According to PBEsol+DMFT, the (110) face of Ta5Rh [P4/mmm, #123] (4.6 Å thick film) has a long-time d-shell moment in the paramagnet (maximum over sites) of 0.061 Bohr magnetons, a maximum instantaneous local moment of a d shell of 1.264 Bohr magnetons and a quasiparticle mass enhancement of 1.013.
According to PBEsol+DMFT, HfCo4Ag [F-43m, #216] has a long-time d-shell moment in the paramagnet (maximum over sites) of 0.599 Bohr magnetons and a maximum instantaneous local moment of a d shell of 1.540 Bohr magnetons.
At the PBEsol+DMFT level, the (001) face of MnAlSi [P4/nmm, #129] (5.7 Å thick film) shows a long-time d-shell moment in the paramagnet (maximum over sites) of 1.671 Bohr magnetons and a maximum instantaneous local moment of a d shell of 2.422 Bohr magnetons.
At the PBEsol+DMFT level, the (001) face of GdTiO3 [Pnma, #62] (5.3 Å thick film) shows a long-time d-shell moment in the paramagnet (maximum over sites) of 0.450 Bohr magnetons, a maximum instantaneous local moment of a d shell of 1.339 Bohr magnetons and a quasiparticle mass enhancement of 1.866.
According to PBEsol+DMFT, TaWMo2S8 [Pm] has a long-time d-shell moment in the paramagnet (maximum over sites) of 0.134 Bohr magnetons and a maximum instantaneous local moment of a d shell of 1.741 Bohr magnetons.
At the PBEsol+DMFT level, NiBi2 [Pa-3, #205] shows a long-time d-shell moment in the paramagnet (maximum over sites) of 0.039 Bohr magnetons and a maximum instantaneous local moment of a d shell of 0.970 Bohr magnetons.
According to PBEsol+DMFT, Zr2TiPd4Sb4 [I-42m, #121] has a long-time d-shell moment in the paramagnet (maximum over sites) of 0.014 Bohr magnetons and a maximum instantaneous local moment of a d shell of 1.609 Bohr magnetons.
According to PBEsol+DMFT, N on the B site in CrB4 (chromium tetraboride) [Immm, #71] (1 out of 24) has a long-time d-shell moment in the paramagnet (maximum over sites) of 0.093 Bohr magnetons and a maximum instantaneous local moment of a d shell of 1.806 Bohr magnetons.
At the PBEsol+DMFT level, ZrNb2MoS8 [P3m1] shows a long-time d-shell moment in the paramagnet (maximum over sites) of 0.268 Bohr magnetons and a maximum instantaneous local moment of a d shell of 1.760 Bohr magnetons.
According to PBEsol+DMFT, Fe on the Co site in MnCo2Sn [Fm-3m, #225] (1 out of 16) has a long-time d-shell moment in the paramagnet (maximum over sites) of 3.515 Bohr magnetons and a maximum instantaneous local moment of a d shell of 3.672 Bohr magnetons.
At the PBEsol+DMFT level, a neutral vanadium vacancy (7-fold site) in V2Se3 [C2/m, #12] (supercell size: 30 atoms) shows a long-time d-shell moment in the paramagnet (maximum over sites) of 0.450 Bohr magnetons and a maximum instantaneous local moment of a d shell of 1.917 Bohr magnetons.
At the PBEsol+DMFT level, the (110) face of FePt5 [P4/mmm, #123] (5.8 Å thick film) shows a long-time d-shell moment in the paramagnet (maximum over sites) of 2.882 Bohr magnetons and a maximum instantaneous local moment of a d shell of 3.016 Bohr magnetons.
At the PBEsol+DMFT level, vanadium on the Ta site (site 2 of 2) in 6R-tantalum disulfide (1 out of 8) shows a long-time d-shell moment in the paramagnet (maximum over sites) of 1.237 Bohr magnetons and a maximum instantaneous local moment of a d shell of 2.113 Bohr magnetons.
At the PBEsol+DMFT level, Ir substituting for Co (next to 6 Co, 3 Cu and 3 Ni) in Co4NiCu2 [R3m] (25% Ir) shows a long-time d-shell moment in the paramagnet (maximum over sites) of 1.096 Bohr magnetons and a maximum instantaneous local moment of a d shell of 1.691 Bohr magnetons.
According to PBEsol+DMFT, a neutral Ti-on-Mn antisite defect in TiMn2S6 [P-3m1, #164] (supercell size: 36 atoms) has a long-time d-shell moment in the paramagnet (maximum over sites) of 3.162 Bohr magnetons and a maximum instantaneous local moment of a d shell of 3.396 Bohr magnetons.
At the PBEsol+DMFT level, a neutral S vacancy in Zr6MnS2 [P31m] (27-atom cell) shows a long-time d-shell moment in the paramagnet (maximum over sites) of 0.419 Bohr magnetons and a maximum instantaneous local moment of a d shell of 2.013 Bohr magnetons.